Calculated properties

low-density amorphous structure of InGaZnO4 at 5.53 grams per cubic centimetre, In atom (bonded to 4 O and 1 H; to 5 O without the defect; 2.00 Å from the defect) at an O vacancy holding two H (charge +2; as one H on metal and a hydroxyl; the missing O was bonded to 4 In; nearest metals In at 2.3 Å, In at 2.3 Å, In at 2.3 Å, In at 2.6 Å and Ga at 3.6 Å) by DFT-r2SCAN (remark: such values missed their lab check, which had only other elements; a learned potential made the glass) -> ¹¹⁵In nuclear quadrupole coupling constant (C_Q) -211 MHz, EFG asymmetry parameter η 0.69
reaction GeClI(g) → GeI(g) + Cl(g) by PBE0-D3(BJ)//ωB97X-D3(BJ) (remark: not checked against measurements) -> bond dissociation energy at 0 K 3.94 eV